## tetragonal MnRh2In (P4/mmm), +1% biaxial strain in the (001) plane
optB86b-vdW results
V/N: 15.2 Å^3/atom